BaSrCrNbO6 (F-43m, No. 216), spins ferromagnetic by DFT (LDA) (remark: doubtful: it includes the strain energy of another functional's geometry) -> E_form -3.1 eV atom⁻¹
Sc2Co3Ga (R-3m, No. 166) by DFT-PBEsol -> E_form -0.4 eV atom⁻¹
Ba3HfZr2Sb6 (C2/m, No. 12) by DFT-r2SCAN -> E_form -1.0 eV atom⁻¹
AgSn (P4mm, No. 99) by DFT-PBEsol -> E_form 0.0 eV atom⁻¹
CuAgZnBr4 (P1, No. 1), P1 order with 50% unlike pairs by DFT-r2SCAN -> E_form -0.7 eV atom⁻¹
RbCuCrTe2 (I-4m2) by DFT-PBEsol -> E_form -0.3 eV atom⁻¹
PbHg2Zn3Se6 (Pmm2, No. 25) by WC (remark: doubtful: it includes the strain energy of another functional's geometry) -> E_form -0.4 eV atom⁻¹
CsRbZnFeH6 (P3m1) by DFT-r2SCAN -> E_form -0.2 eV atom⁻¹
ordered BeBr1.5I0.5 (Cm, No. 8) by PBEsol+D3(BJ) -> E_form -1.2 eV atom⁻¹
LaPtPb2Si (I4mm, No. 107) by DFT-PBEsol -> E_form -0.5 eV atom⁻¹
CuMn2GeO6 (R3, No. 146) by DFT-r2SCAN -> E_form -1.7 eV atom⁻¹
Co3Si (Cmcm) by DFT-r2SCAN -> E_form -0.3 eV atom⁻¹